ωB97M-V//ωB97X-D3(BJ) predicts that the gas-phase dissociative ionization e⁻ + Sc(SiH3)Cl2 → Sc(SiH3)Cl⁺ (rearranged) + Cl + 2 e⁻ (remark: not checked against measurements) has a thermodynamic threshold (T = 0 K) of 11.80 eV.

r2SCAN+rVV10 predicts that the reaction C5H9O2* + H* → tBuCOOH at a full inhibitor layer of pivalic acid (bound by tBuCOOH + OH* → C5H9O2* + H2O; 0.7 per nm²) on SiOCH, modeled as methylated amorphous SiO₂ with 2.8 Si-CH₃ and 1.4 OH per nm² (surface cell area 1.45 nm²) (remark: this method missed its lab check on layers' densities and losses; a lower path may exist; one patch of a glass that a learned potential made; the products lie above the transition state; the saddle may be that of another motion; the slab may have a lower form) has a kinetic barrier of 0.91 eV.

DD-PBE0 on r2SCAN geometries predicts that an interstitial Cu atom in phosphosilicate glass with P/Si ratio 1/8 (lowest-energy site per supercell, averaged over supercells) (remark: not checked against measurements; the glass is a bond-switching model) has a trap level Et − Ev (+2/+1) of 3.30 eV and a trap level Et − Ev (+1/-1) of 6.58 eV.

LAK on r2SCAN geometries gives an O atom (bonded to 1 In and 2 Ga; 3.72 Å from the defect) at interstitial H (charge +1; as a hydroxyl; nearest metals Ga at 2.3 Å, Ga at 2.5 Å, In at 2.7 Å, In at 3.1 Å and In at 3.3 Å) in amorphous In-Ga oxide (In:Ga = 2:1) (remark: such values missed their lab check; a learned potential made the glass; includes a lasting rearrangement of the glass) a nuclear quadrupole coupling constant C_Q of ¹⁷O of 5.56 MHz.

r²SCAN predicts that an O atom (bonded to 2 In and 1 Zn; 2.66 Å from the defect) at an O vacancy holding one H (charge -1; as H on metal; the missing O was bonded to 3 In; nearest metals In at 2.0 Å, In at 2.2 Å, In at 2.3 Å, Ga at 3.2 Å and Zn at 3.6 Å) in low-density non-crystalline InGaZnO₄ (mass density 4.75 g/cm³) (remark: not checked against measurements; a learned potential made the glass; it may ionize in a larger cell; metals trap two of the electrons, and in HSE06 such forms are almost never as stable as charge +1; without the cell's charged background, about 0.2 eV higher per unit of positive charge; with the core hole its sign may differ) has an initial-state O 1s core-level shift (CLS) from the mean O binding energy in the defect-free film of -0.58 eV and an initial-state O 1s core-level shift (CLS) from the same atom's binding energy in the pristine structure of -0.25 eV.

scalar-relativistic r2SCAN predicts that the Cr–Y pair (neutral atoms, isolated) (lowest electronic state found, unrestricted calculation) has a net number of unpaired spins at a separation of 1.2 Å of 1, a net number of unpaired spins at a separation of 1.3 Å of 1, a net number of unpaired spins at a separation of 1.4 Å of 1, a net number of unpaired spins at a separation of 1.5 Å of 1, a net number of unpaired spins at a separation of 1.6 Å of 3 and a net number of unpaired spins at a separation of 1.8 Å of 3.

GGA-PBEsol predicts that monoclinic Hf₀.₅Zr₀.₅O₂, space group P21/c, with Ce substituted on 3.12% of the cation sublattice (σ = 0, single SQS configuration, Zr₁₆Hf₁₅CeO₆₄) (remark: not checked against measurements) has a mean optical dielectric constant of 5.21.

HSE06 on r2SCAN geometries predicts that an O atom (bonded to 4 Zn; 2.54 Å from the defect) at interstitial H (charge -1; as H on metal; nearest metals In at 1.8 Å, Zn at 2.3 Å, In at 2.8 Å, Zn at 3.0 Å and Zn at 3.1 Å) in amorphous In-Ga-Zn oxide (In:Ga:Zn = 4:2:3) (remark: such values missed their lab check; a learned potential made the glass; usually not the lowest form at this charge) has a nuclear quadrupole coupling constant C_Q of ¹⁷O of -2.75 MHz.

r2SCAN+rVV10//rev-vdW-DF2 gives the reaction IrCl(CO)3(g) + 1/6 B2H6(g) → Ir(s) + 1/3 BCl3(g) + 3 CO(g) + 1/2 H2(g) (remark: this method missed its lab check, putting depositions too far uphill) a reaction energy from total electronic energies of 1.58 eV, a thermodynamic driving force as ΔG of reaction at 200 °C, each gas at 1 bar of -0.31 eV, a thermodynamic driving force as ΔG of reaction at 300 °C, each gas at 1 bar of -0.65 eV and a thermodynamic driving force as ΔG of reaction at 400 °C, each gas at 1 bar of -1.00 eV.

r2SCAN+rVV10 predicts that (tert-butyl)phosphine adsorbed on amorphous Al2O3 with 7.2 OH per nm² (1.11 nm² cell) (remark: one patch of a glass that a learned potential made; the slab has a lower form) has a closest P···Al contact, P of the molecule to Al of the surface of 2.58 Å and a q_Bader of the adsorbed molecule of 0.05 e.

HSE predicts that Rh on Mo's site in free-standing monolayer 2H-MoTe2 (remark: the spin is unsure; may be a broken-symmetry spin state; such sites, shapes and spins missed their lab check) has a N_↑ − N_↓ (q = +1) of 0.0 Bohr magnetons, a N_↑ − N_↓ (q = 0) of 1 Bohr magnetons and a N_↑ − N_↓ (q = -1) of 0.0 Bohr magnetons.

harmonic transition-state theory on r2SCAN+rVV10//rev-vdW-DF2 predicts that the elementary step CH₃NH₂* → CH₂NH₂* + H* at the Al/Rh-terminated (110) surface of RhAl (remark: the same calculation in rev-vdW-DF2 missed its lab check on barriers) has a base-10 logarithm of the forward reaction rate constant in s⁻¹ at 200 °C of 4.2, a base-10 logarithm of the forward reaction rate constant in s⁻¹ at 300 °C of 5.6, a base-10 logarithm of the forward reaction rate constant in s⁻¹ at 400 °C of 6.5, a log10 of the site-normalized backward rate constant in s⁻¹ at unit coverages, 300 °C of 5.8 and a log10 of the reactive uptake coefficient per gas-surface collision at T = 300 °C of -1.5.

PBEsol on r2SCAN+rVV10 geometries gives SrTiO₃ (perovskite) (epitaxial (001) film, -3% in-plane biaxial strain, I4cm symmetry, axes apc ≤ bpc) (remark: not checked against measurements) a mean Z*aa(O) of -3.22 e, an average Z*bb(O) of -3.22 e and a mean oxygen Born dynamical charge along c of -2.77 e.

ωB97M-V/SMD//B3LYP-D4 with no outer waters and a literature proton hydration energy gives the acid dissociation [Ni(C₆H₅O₇)(H₂O)₃]⁻ ⇌ [Ni(C₆H₅O₇)(OH)(H₂O)₂]²⁻ + H⁺ in aqueous solution (ligand, in any protonation state: citrate) (remark: this method missed its lab check; the method's mean absolute error on like measurements is 4.1 log units) a −log Ka at 25 °C of 13.3 and a standard Gibbs free energy of reaction at 25 °C of 75.9 kJ mol⁻¹.

ωB97M-V/SMD//B3LYP-D4 with no outer waters gives the aqueous conversion of [Cu(C5H5N)(H2O)2]⁺ (distorted T-shaped, singlet, ligand bound by 1 ring N) to [Cu(C5H5N)(H2O)]⁺ (linear, singlet, ligand bound by 1 ring N) (balanced by liquid water; ligand, in any protonation state: pyridine) (remark: not checked against measurements) a change in standard Gibbs free energy at 25 °C of -3.2 kJ mol⁻¹.

B2GP-PLYP-D3(BJ)//ωB97X-D3(BJ) predicts that the gas-phase ion-pair formation e⁻ + Ru(C6H6)(chd) → Ru(chd)⁻ + C6H6⁺ + e⁻ (chd: 1,3-cyclohexadiene) (remark: not checked against measurements) has a thermodynamic threshold (T = 0 K) of 12.26 eV.

TASK on r2SCAN geometries predicts that the inversion domain boundary of the type IDB* on (10-10) in indium nitride (InN) in P6₃mc (3% tensile strain normal to the plane, including the work done against the constant normal stress, periodic repeat of 32 Å) (remark: not checked against measurements; a shift away from the gap comes only from the repetition) has a theoretical narrowing of the energy gap Eg of -0.011 eV, a valence band maximum relative to that of the perfect crystal of 0.003 eV and a CBM shift relative to the perfect crystal of 0.014 eV.

r2SCAN+rVV10 predicts that polar o-ZrO₂ with 18.8% of the cations replaced by Dy and 4.69% of the O sites left vacant as compensation (σ = 0, single SQS configuration, Zr₂₆Dy₆O₆₁) (remark: the polar phase is strongly distorted; a more distorted form of the stress-free polar phase is lower) has an effective coordination number of dysprosium of 6.5, a mean interatomic distance from Dy to its bonded neighbors of 2.288 Å, an effective coordination number of zirconium of 6.5, a mean interatomic distance from Zr to its bonded neighbors of 2.143 Å, an effective coordination number of oxygen of 3.4 and a mean interatomic distance from O to its bonded neighbors of 2.162 Å.

r2SCAN+rVV10 gives the polar Pca2₁ phase of ZrO₂ with 6.25 cat.% Ce ((001) thin film under -2% epitaxial strain, equal biaxial, one Zr₃₀Ce₂O₆₄ SQS supercell, single-domain, Cartesian 1 along the longest lattice vector of the polar cell, 3 along +P with fluorite as the zero of polarization) a clamped-ion term e33^(0) of 0.70 C/m², an internal-strain part of the piezoelectric stress constant e33 of -1.81 C/m² and a frozen-ion elastic constant C33 of 433 GPa.

RPBE predicts that the vacancy in tungsten (W) in Im3̄m (remark: the same calculation in r2SCAN missed its lab check on diffusion in compounds, but not in pure metals) has an Em of 1.66 eV and a sum of the defect formation and migration energies of 4.87 eV.

LDA + Landauer transport gives Co at the (114)[11̄0] Σ9 STGB of fcc Cu (solute in place of Cu, solute density per area 3.69 nm⁻²) (remark: the same calculation in r2SCAN missed its lab check on pure metals' clean boundaries; a lower structure may exist; the solute hardly binds there; the solute's site lies off the boundary plane; the functionals differ widely on the added resistance; what a magnetic solute adds depends strongly on the functional; may not be converged) a RA_doped − RA_clean of 0.178 fΩ m², an AR of 0.293 fΩ m², an average probability of electron reflection of 25.0 % and an area-normalized Landauer conductance of 0.8528 ×10¹⁵ S/m².

HSE06+D3(BJ) predicts that S on O's site near the interface of amorphous Al2O3 on monolayer MoS2 (within a-Al₂O₃, 1.0 Å beyond interface 1, first shell of 3 Al) (remark: one site in one model; includes a wider rearrangement of the stack; not converged with the cell's size; this method missed its lab check; includes rebonding) has a configuration-coordinate difference ΔQ between the +2 and 0 charge states of 78.9 amu^½ Å.

harmonic transition-state theory on rev-vdW-DF2 gives the reaction Si3H8* → SiH3SiH2* + SiH3* on Si-terminated TaSi2(10-12) (remark: this method missed its lab check on barriers; the barrier may be too low, as DFT didn't follow the whole path; it probably has a faster way to split; an earlier saddle may be higher) a base-10 logarithm of the forward reaction rate constant in s⁻¹ at 200 °C of 13.0, a base-10 logarithm of the forward reaction rate constant in s⁻¹ at 300 °C of 13.0, a base-10 logarithm of the forward reaction rate constant in s⁻¹ at 400 °C of 12.8, a log10 of the site-normalized backward rate constant in s⁻¹ at unit coverages, 300 °C of 2.5 and a log10 of the reactive uptake coefficient per gas-surface collision at T = 300 °C of 0.0.

PBE0-D3(BJ)//ωB97X-D3(BJ) gives the gas-phase dissociation Si(NMe2)3(OEt) → Si(NMe2)3 + OEt (remark: not checked against measurements; a structure keeps a stray imaginary mode) a bond dissociation energy D_0 of 4.85 eV.